{"compound": "D022 TaPd3", "system": "substitutional Ti impurity at the Pd site (Ti_Pd) (site 1 of 2), substitution level 1/27", "method": "DFT (r2SCAN)", "substitution energy [eV]": 0.71}
{"compound": "TaCoSi", "space_group": "Pnma", "system": "Nb substituting for Ta, 1 in 8", "method": "hybrid DFT (HSE06)", "substitution energy [eV]": -0.06}
{"compound": "Hf3Zr2CN4", "space_group": "#107", "system": "substitutional P impurity at the C site (P_C), substitution level 1/5", "method": "DFT (r2SCAN)", "substitution energy [eV]": 1.80}
{"compound": "NiAs-type aluminium arsenide", "space_group": "#194", "system": "substitutional Hg impurity at the Al site (Hg_Al), substitution level 1/18", "method": "DFT (r2SCAN)", "substitution energy [eV]": 1.98}
{"compound": "ZrTaIr2", "space_group": "#123", "system": "substitutional Co impurity at the Ir site (Co_Ir), substitution level 1/16", "method": "r2SCAN+rVV10", "substitution energy [eV]": 1.37}
{"compound": "VIn2AlO6", "space_group": "R3", "system": "Co substituting for V, 1 in 4", "method": "DFT (r2SCAN)", "substitution energy [eV]": 3.25}
{"compound": "NbMo5Pt2", "space_group": "#115", "system": "substitutional Pd impurity at the Pt site (Pd_Pt), substitution level 1/8", "method": "hybrid DFT (HSE06)", "substitution energy [eV]": 0.91}
{"compound": "TaTiMo2Al12", "space_group": "#69", "system": "substitutional Ga impurity at the Al site (Ga_Al) (next to 8 Al and 4 Mo), substitution level 1/24", "method": "MACE-MPA-0 (machine-learned potential)", "substitution energy [eV]": 0.31}